## tetragonal AlAu2GaY (P4/nmm), biaxially strained by +1.6% in the (001) plane, cell otherwise fixed
r²SCAN results
remark: doubtful
strain-induced change in total energy: 6.965 meV/atom

## monoclinic silicon(IV) oxide (P2_1), +1.5% [100]/[010] shear strain
non-SCC DFTB (tight binding) results
strain-induced change in total energy: 0.267 meV/atom
τ_shear: 0.412 GPa

## monoclinic ordered Zr0.5Ti0.5N (C2/m), -3% [100] uniaxial strain
PET-OMat-S (machine-learned potential) results
strain-induced change in total energy: 9.687 meV/atom
uniaxial stress (tension positive): -9.399 GPa

## tetragonal La2P (I4/mmm), biaxially strained by -2.25% in the (001) plane, cell otherwise fixed
SevenNet-0 (machine-learned potential) results
strain-induced change in total energy: 7.629 meV/atom
average in-plane normal stress (+ tensile, − compressive): -2.125 GPa

## rhombohedral BaCu4P2 (R-3m), biaxially strained by -2% in the (0001) plane
r²SCAN results
remark: doubtful
strain-induced change in total energy: 9.182 meV/atom

## half-Heusler MgCuSb (F-43m), +3% biaxial strain in the (001) plane
PET-OMat-S (machine-learned potential) results
strain-induced change in total energy: 11.10 meV/atom
average in-plane normal stress (+ tensile, − compressive): 2.704 GPa

## monoclinic LaMoN3 (P2_1/m), biaxially strained by +1% in the (001) plane
GAM results
strain-induced change in total energy: 1.612 meV/atom
average in-plane normal stress (+ tensile, − compressive): 1.756 GPa

## triclinic Ba2Na2O2S4U (P-1), biaxially strained by +4.5% in the (001) plane
PET-OMat-S (machine-learned potential) results
strain-induced change in total energy: 15.67 meV/atom
average in-plane normal stress (+ tensile, − compressive): 2.122 GPa

## ordered BiOCl0.5Br0.5, isolated sheet, -1% in-plane biaxial strain
r²SCAN results
strain-induced change in total energy: 2.503 meV/atom
mean normal membrane stress (tension positive): -1.397 N/m

## rhombohedral Ir3Ru3V2 (R-3m), +3.6% [0001]/[11-20] shear strain
HSE06 results
strain-induced change in total energy: 8.437 meV/atom
τ_shear: 5.825 GPa

## trigonal ordered SnTe0.25S1.75 (P3m1), biaxially strained by -1.5% in the (0001) plane
MACE-MPA-0+D3(BJ) (machine-learned potential) results
strain-induced change in total energy: 5.296 meV/atom
average in-plane normal stress (+ tensile, − compressive): -2.484 GPa

## trigonal Hf2S2Se8Sn3 (P3m1), biaxially strained by +4.5% in the (0001) plane, cell otherwise fixed
r2SCAN+D3(BJ) results
remark: doubtful: two programs disagree under rev-vdW-DF2
strain-induced change in total energy: 43.24 meV/atom

## orthorhombic ordered In0.4Ga0.6As (Imm2), biaxially strained by +3% in the (001) plane
WC results
strain-induced change in total energy: 12.11 meV/atom
average in-plane normal stress (+ tensile, − compressive): 2.463 GPa

## AlB2-type yttrium disilicide, -2% [0001] uniaxial strain
SevenNet-l3i5 (machine-learned potential) results
strain-induced change in total energy: 2.726 meV/atom
uniaxial stress (tension positive): -2.256 GPa

## tetragonal magnesium difluoride, biaxially strained by +1% in the (110) plane
r²SCAN results
strain-induced change in total energy: 1.733 meV/atom
average in-plane normal stress (+ tensile, − compressive): 2.513 GPa

## tetragonal Al4Co5 (I4/mmm), biaxially strained by -3% in the (001) plane
MEAM (force field) results
strain-induced change in total energy: 18.10 meV/atom
average in-plane normal stress (+ tensile, − compressive): -7.966 GPa

## rhombohedral arsenious oxide (R3m), -2% [1-100] uniaxial strain
PET-OMat-S+D3(BJ) (machine-learned potential) results
remark: doubtful: it relaxed to a cell whose proportions differ from the given one's by over 8%
strain-induced change in total energy: 2.450 meV/atom
uniaxial stress (tension positive): -2.167 GPa

## tetragonal GaIn2N7Sc4 (I4mm), +2.4% [001] uniaxial strain
PET-OMAD-S (machine-learned potential) results
strain-induced change in total energy: 4.389 meV/atom
uniaxial stress (tension positive): 4.973 GPa

## monoclinic ordered In1.75Ga0.25AsBi (Pm), -0.5% [010] uniaxial strain
r²SCAN results
strain-induced change in total energy: 0.136 meV/atom
uniaxial stress (tension positive): -0.264 GPa

## monoclinic auric chloride (P2_1/c), biaxially strained by +1% in the (001) plane
PET-MAD-S 1.6+D3(BJ) (machine-learned potential) results
strain-induced change in total energy: 0.262 meV/atom
average in-plane normal stress (+ tensile, − compressive): 0.158 GPa

## trigonal Cd3SSnTe3 (P3m1), biaxially strained by +1.6% in the (11-20) plane, cell otherwise fixed
SevenNet-0 (machine-learned potential) results
strain-induced change in total energy: 3.162 meV/atom
average in-plane normal stress (+ tensile, − compressive): 0.922 GPa

## cubic Co5Ti (F-43m), biaxially strained by +2.25% in the (001) plane, cell otherwise fixed
EAM (force field) results
strain-induced change in total energy: 13.69 meV/atom
average in-plane normal stress (+ tensile, − compressive): 7.491 GPa

## MgHf2Ni9 (P4/mmm), +2.4% biaxial strain in the (001) plane, other dimensions held
r²SCAN results
remark: doubtful
strain-induced change in total energy: 16.14 meV/atom

## orthorhombic BrCs2F3Pd (Amm2), biaxially strained by -2.25% in the (001) plane, cell otherwise fixed
PBEsol results
strain-induced change in total energy: 4.609 meV/atom
average in-plane normal stress (+ tensile, − compressive): -1.277 GPa

## MnFe4 (C2/m), +3.6% biaxial strain in the (001) plane
MEAM (force field) results
strain-induced change in total energy: 28.91 meV/atom
average in-plane normal stress (+ tensile, − compressive): 10.19 GPa

## rhombohedral In6O12W (R-3), biaxially strained by -0.75% in the (11-20) plane
PET-MAD-S 1.6 (machine-learned potential) results
strain-induced change in total energy: 1.176 meV/atom
average in-plane normal stress (+ tensile, − compressive): -2.005 GPa

## tetragonal Cu2Sn2Y (P4/nmm), biaxially strained by +1% in the (001) plane
HSE06 results
strain-induced change in total energy: 1.597 meV/atom
average in-plane normal stress (+ tensile, − compressive): 1.224 GPa

## trigonal Mg3S2Te (P-3m1), -2% [11-20] uniaxial strain
r²SCAN results
strain-induced change in total energy: 3.060 meV/atom
uniaxial stress (tension positive): -2.427 GPa

## orthorhombic AgCNSe (Pnnm), biaxially strained by +1.2% in the (010) plane
SevenNet-l3i5 (machine-learned potential) results
strain-induced change in total energy: 0.410 meV/atom
average in-plane normal stress (+ tensile, − compressive): 0.225 GPa

## orthorhombic ordered Hg0.75Zn0.25S0.5Se0.5 (Cmm2), -3% strain along the [100] axis, no transverse cell relaxation
Stillinger-Weber (force field) results
strain-induced change in total energy: 6.613 meV/atom
uniaxial stress (tension positive): -2.670 GPa

## monoclinic Pb3SSeTe (C2/m), biaxially strained by +1.2% in the (100) plane
MACE-MPA-0 (machine-learned potential) results
strain-induced change in total energy: 1.397 meV/atom
average in-plane normal stress (+ tensile, − compressive): 0.589 GPa

## Pt3Ni2CuAl6 (Cmmm), -2.25% biaxial strain in the (001) plane, other dimensions held
PET-OMat-S (machine-learned potential) results
strain-induced change in total energy: 15.08 meV/atom
average in-plane normal stress (+ tensile, − compressive): -8.278 GPa